DFT results

* Sr5Te2S3 (R-3m): HSE06 computed energy gap 2.0 eV
* MnFe5Ge3 (P-31m): r2SCAN computed energy gap 0.0 eV
* tetragonal Ca₂YAl₃Hf₂O₁₂ (I4₁/acd): r2SCAN computed energy gap 5.3 eV
* monoclinic Zr₃CoSi₃ (C2/m): r2SCAN computed energy gap 0.0 eV